Calculated properties

- Mg5ZnO6 (P-6m2): r²SCAN median ħω of optical transitions 10.90 eV
- NaO (P4_2/mnm): HSE06+BSE median ħω of optical transitions 7.087 eV
- delafossite YCuO2 (R-3m): r²SCAN median ħω of optical transitions 6.799 eV
- KBaSb (P4/nmm): PBEsol median ħω of optical transitions 2.874 eV
- B5N3P2 (Imm2): rSCAN median ħω of optical transitions 8.117 eV
- MgGe2S2Se (I4/mmm): HSE06+BSE median ħω of optical transitions 2.146 eV
- LiCa2NS (P4/mmm): WC median ħω of optical transitions 4.908 eV
- RbKO (F-43m): MVS median ħω of optical transitions 7.703 eV
- RbK2OCl (P4/mbm): RS-DDH median ħω of optical transitions 12.21 eV
- MgSn2S2Se (I4/mmm), on the lattice of MgPb2S2Se: MGGAC median ħω of optical transitions 3.598 eV
- LaSeCl (F-43m): GW (G0W0@PBE) (remark: doubtful: the result may have an error that comes from the set-up or the analysis) median ħω of optical transitions 8.329 eV
- YSeCl (F-43m), on the lattice of LaSeCl: G0W0+BSE median ħω of optical transitions 5.272 eV
- Sr2HfS4 (I4/mmm), on the lattice of Ba2HfS4: r²SCAN median ħω of optical transitions 5.226 eV
- Rb2NaScCl6 (Fm-3m), on the lattice of Rb2NaAlCl6: PBEsol (remark: doubtful: two programs disagree under PBEsol) median ħω of optical transitions 9.303 eV
- NaCuF2 (P63/mmc): r²SCAN median ħω of optical transitions 8.016 eV
- ScCuO2 (C2/m): r²SCAN median ħω of optical transitions 6.209 eV